Calculated properties

| formula | symmetry | functional | volume [Å³ per atom] |
|---|---|---|---|
| Fe7CoSi4O16 | Pc | r2SCAN+U | 11 |
| AlMg2Gd3Si2O12 | I41/acd | r²SCAN | 11 |
| Ba4Fe6O12Se | I-43m | r2SCAN+U+rVV10 | 21 |
| BiTlSi2O6 | P-1 | r²SCAN | 16 |
| Cu3Rh4V | C2/m | r²SCAN | 13 |
| Cs2CdTe2 | Ibam | r2SCAN+rVV10 | 45 |
| Sc5CoS4 | I4/m | r²SCAN | 18 |
| Ag4SCl2 | Fd-3m | r2SCAN+rVV10 | 23 |